Computed values

ScCu₄Sn (F4̄3m) was studied in optB88-vdW, where its heat of formation equals -0.20 eV/atom.
MgCdS2 (I41/amd) was studied in r2SCAN, where its heat of formation equals -1.18 eV/atom.
Within r2SCAN+SOC, Au2In5Sn3 (P1) (remark: doubtful: it includes the strain energy of another functional's geometry) is found to have a heat of formation of -0.11 eV/atom.
Within r2SCAN+rVV10, ordered SnPtS₂Te₁.₅Se₀.₅ (Cm) (remark: doubtful: it includes the strain energy of another functional's geometry) is found to have a heat of formation of -0.45 eV/atom.
K₂MgZrS₄ (P2/m) was studied in LDA, where its heat of formation equals -1.64 eV/atom.
Sc2ZnSnN4 (Pm) was studied in WC (remark: doubtful: it includes the strain energy of another functional's geometry), where its heat of formation equals -0.87 eV/atom.
Within PBEsol, LaYPS (R3m) is found to have a heat of formation of -1.97 eV/atom.
Within SCAN+rVV10, ordered BiSbSe₀.₅S₀.₅Te₂ (P2/m) is found to have a heat of formation of -0.19 eV/atom.
alpha-NaS (P-62m) was studied in PBEsol, where its heat of formation equals -0.84 eV/atom. Experimentally, it has a formation enthalpy of -397.06 kJ/mol for Na2S2, or -1.0288 eV/atom (β, single crystal, 298.15 K).
Ta₃AlB₈ (P6/mmm) was studied in r2SCAN+rVV10, where its heat of formation equals -0.52 eV/atom.
FrRuCl2F4 (P-1) was studied in MS-PBEl (remark: not the ground state), where its heat of formation equals -1.65 eV/atom.
ordered Sn₀.₂Ge₀.₁Si₀.₇ (Imm2) was studied in LDA (remark: doubtful: it includes the strain energy of another functional's geometry), where its heat of formation equals 0.10 eV/atom.
Within PET-OMat-S (machine-learned potential), Ga₅AlPAs₅ (P3m1) is found to have a heat of formation of -0.36 eV/atom.
Within rMS-RPBEl, Bi4Se3 (R-3m) (remark: doubtful: it includes the strain energy of another functional's geometry) is found to have a heat of formation of -0.18 eV/atom.
Within r2SCAN, ordered Cd₀.₂Mg₀.₈S₀.₈Se₀.₂ (I4̄m2) is found to have a heat of formation of -1.45 eV/atom.
MnAlGe (I4mm) was studied in BEEF-vdW, where its heat of formation equals -0.18 eV/atom.
Within LDA, Mg₄Cd₂Te₅Se (P1) is found to have a heat of formation of -0.68 eV/atom.
Sc2InTe2S2 (C2/m) was studied in TM (remark: doubtful: it includes the strain energy of another functional's geometry), where its heat of formation equals -1.21 eV/atom.
TiVSi₂C₄ (Pm) was studied in PET-MAD-S 1.6 (machine-learned potential), where its heat of formation equals -0.17 eV/atom.
Within PBEsol, ordered Cs₀.₅K₀.₅CdAs (P4mm) is found to have a heat of formation of -0.41 eV/atom.
Within r2SCAN, InGa2Al (P4/mmm) is found to have a heat of formation of 0.17 eV/atom.
Fe2Si (P-3m1) was studied in LDA, where its heat of formation equals -0.54 eV/atom. When Fe2Si (phase not stated) is measured, the formation enthalpy is -0.269 eV/atom.
Within r2SCAN, SrZnInSi₂ (Imm2) is found to have a heat of formation of -0.19 eV/atom.
Within PET-OMAD-S (machine-learned potential), ordered Ga₀.₅Al₀.₅As₀.₅Sb₀.₅ (P3m1) is found to have a heat of formation of -0.22 eV/atom.